DFT results

Crystal	Symmetry	Case	Theory	Remark	Result
m-zirconia	-	complex of zirconium-site tantalum and oxygen-site nitrogen, lowest-energy structure taken separately for each charge	r2SCAN	not checked against measurements	relaxation volume (charge -1, Fermi level at the valence band top) 0.8 Å³; relaxation volume (charge -1, Fermi level at the conduction band bottom) 0.6 Å³
rutile GeO2	P42/mnm	As on Ge's site next to N on O's site, in its lowest form at each charge	DD-r2SCAN	not checked against measurements	relaxation volume (charge 0) 0.6 Å³; slope of the formation energy with tensile biaxial strain in the (001) plane (charge 0) -21 meV/%; slope of the formation energy with tensile strain under uniaxial stress along [100] (charge 0) -6 meV/%